We ran HSE06 on r2SCAN geometries on an In atom (bonded to 6 O at 2.11 to 2.28 Å) in melt-quenched amorphous InGaZnO4 (quench rate 270 K/ps) (pristine structure from quench run 8) (remark: such values missed their lab check, which had only other elements; a learned potential made the glass) and found that its nuclear quadrupole interaction constant C_Q(¹¹⁵In) is -191 MHz.